Calculated properties

crystal; space group; functional; remark; result
I4/mmm zirconium trialuminide (001) covered by Pm-3n niobium-germanium (100); -; r2SCAN+rVV10; -; "work of separation 3.43 J/m²; shortest distance across 2.43 Å; contact potential -0.580 eV"
xenotime-type scandium(III) phosphate; -; G0W0 from r2SCAN; -; "computed least direct gap by G0W0 with spin-orbit coupling 8.28 eV; computed excess of the least direct gap over the band gap by G0W0 with spin-orbit coupling 0.27 eV"
F-43m AlAs(110) on Pm-3m BaSnO3(110); -; r2SCAN+rVV10; -; "work of separation 1.90 J/m²; shortest distance across 1.80 Å; interface dipole 1.21 eV"
Fm-3m rhodium (111)/P-3m1 AgScSe2 (10-12); -; r2SCAN+rVV10 with HSE06 band edges; this method failed a lab check: a barrier's change between two metals on one substrate; "electron barrier 0.542 eV; hole barrier 0.809 eV"
MoTeS on ZrSSe; -; HSE06 with r2SCAN's spin-orbit shift; -; "computed lower sheet's gap 1.38 eV; computed upper sheet's gap 1.49 eV"
zirconia with a Mo3Cu overlayer; -; r2SCAN meta-GGA; a learned potential made the glass; "work function of the parted electrode 4.14 eV; unrelaxed work of separation 2.34 J/m²"
P-4m2 AlInP2 (100) [zincblende (110)] covered by Immm LiC (101); -; r2SCAN+rVV10; -; "work of separation 0.961 J/m²; shortest distance across 2.00 Å; interface dipole -2.23 eV"
Pnma Pt3Ge2(101) on Fm-3m PtIn2(111); -; r2SCAN+rVV10; -; "work of separation 1.79 J/m²; shortest distance across 2.55 Å; contact potential 0.861 eV"
β-Al0.25In0.25Ga1.5O3/β-Al0.5In0.25Ga1.25O3 on β-Ga2O3(−201); -; a dielectric-dependent hybrid with spin–orbit coupling; this method failed a lab check: barrier for holes; hole barrier from the first layer into the second -0.0289 eV
magnesium bromide/molybdenum ditelluride bilayer; -; r2SCAN+rVV10 with HSE06 band edges; this method failed a lab check: barrier for holes; hole barrier from the lower sheet into the upper 3.03 eV
Fm-3m germanium telluride (110)/I41/amd hafnium silicate (100) heterojunction; -; r2SCAN+rVV10 with HSE06 band edges; -; "valence offset (film less substrate) 4.69 eV; conduction offset (film less substrate) -2.32 eV"
Cmc21 barium zinc fluoride (010) covered by Fm-3m calcium selenide (100); -; r2SCAN+rVV10; -; "work of separation 0.772 J/m²; shortest distance across 2.27 Å; interface dipole 0.762 eV"
P6/mmm LaGa2 (0001) covered by Im-3m lithium (111); -; r2SCAN+rVV10; -; "work of separation 2.16 J/m²; shortest distance across 2.63 Å; contact potential -1.42 eV"
P42/mnm tin dioxide (110) covered by Cmc21 strontium pyroniobate (010), coincidence cell 2; -; r2SCAN+rVV10; -; "work of separation 0.627 J/m²; shortest distance across 2.13 Å; interface dipole -0.763 eV"
Ni(001) on HfO2(100) (polar orthorhombic hafnia structure); -; r2SCAN+rVV10; -; spacing 1.53 Å
P63/mmc LiO(10-10) on I4/mmm Ba3In2O6(001); -; r2SCAN+rVV10 with HSE06 band edges; -; "valence offset (film less substrate) -0.714 eV; conduction offset (film less substrate) 1.53 eV"
Ruddlesden-Popper Ba2SnO4; I4/mmm; r2SCAN meta-GGA; -; "shear modulus 56 GPa; Young's modulus 144 GPa"
Al1 As3 Ca3; Pnma, no. 62; HSE06 hybrid DFT; -; "complexity factor of the holes in HSE06 0.8; hole mass in HSE06, in the lightest direction 0.43 mₑ; hole mass in HSE06, in the heaviest direction 1.17 mₑ; least vertical distance from the holes' band to the next, near its edge, in HSE06 0.12 eV; assured complexity factor of the holes in HSE06 0.8; assured density-of-states mass of the holes in HSE06 0.52 mₑ"
C2/m Ni3Sn4 (20-1)/Pnma tin monosulfide (100); -; r2SCAN+rVV10 with HSE06 band edges; this method failed a lab check: a barrier's change between two metals on one substrate; "electron barrier 0.745 eV; hole barrier 0.483 eV"
Pna21 BiInO3(100) on Fd-3m Si(100), fit 2; -; r2SCAN+rVV10 with HSE06 band edges; -; "valence offset (film less substrate) -2.37 eV; conduction offset (film less substrate) 0.349 eV"
Ia-3 lutetium oxide (110) covered by F-43m zinc selenide (110); -; r2SCAN+rVV10; -; "work of separation 0.741 J/m²; shortest distance across 1.96 Å; interface dipole 1.71 eV"
Fd-3m LaRh2 (111)/R-3m gallium germanium telluride (0001); -; r2SCAN+rVV10 with HSE06 band edges; this method failed a lab check: a barrier's change between two metals on one substrate; "electron barrier 0.299 eV; hole barrier 0.505 eV"
Fm-3m rubidium hydride (100)/Fd-3m silicon (110) heterojunction, coincidence cell 2; -; r2SCAN+rVV10 with HSE06 band edges; -; "valence offset (film less substrate) 0.00128 eV; conduction offset (film less substrate) 2.79 eV"
Cl1 Cu2 Te1; P4mm, no. 99; r2SCAN meta-GGA; -; work of adhesion to sapphire(0001) by r2SCAN 0.22 J/m²